First-principles data

ScGaZnO4 (space group R3m, rhombohedral) ([11-20] axis strained uniaxially by -4.5%) was studied in DFT (PBE), where its a-axis lattice constant equals 3.319 angstrom, its unit-cell edge length c equals 26.18 angstrom, its density ρ equals 5.032 g/cm³, its mean nearest-neighbor separation equals 1.980 angstrom, its shortest Zn–neighbor distance in the first coordination shell equals 1.978 angstrom and its longest Zn bond length in the first coordination shell equals 2.005 angstrom.
Within DFT (PBE), PtNi7Si8 (space group Cm, monoclinic) ([010] axis strained uniaxially by +3%) is found to have an a-axis lattice constant of 11.27 angstrom, a cell length b of 6.945 angstrom, a unit-cell edge length c of 5.192 angstrom, a density ρ of 6.787 g/cm³, a mean nearest-neighbor separation of 2.306 angstrom and a shortest Pt–neighbor distance in the first coordination shell of 2.383 angstrom.
Measurements on unstrained Li2ZrF6 (hexagonal, P-31m) find a = 4.973, c = 4.658 Å. trigonal Li2ZrF6 (+1% biaxial strain parallel to (0001)) was studied in DFT (PBEsol), where its a-axis lattice constant equals 5.023 angstrom, its unit-cell edge length c equals 4.603 angstrom, its density ρ equals 3.618 g/cm³, its mean nearest-neighbor separation equals 2.022 angstrom and its relative change in the (0001) interplanar spacing equals -0.733 %.
Within DFT (PBE), MnCoPdNi (space group Pmmm) is found to have an a-axis lattice constant of 3.685 angstrom, a cell length b of 3.715 angstrom, a unit-cell edge length c of 3.717 angstrom, a density ρ of 9.105 g/cm³, a mean nearest-neighbor separation of 2.616 angstrom and a shortest Mn–neighbor distance in the first coordination shell of 2.616 angstrom.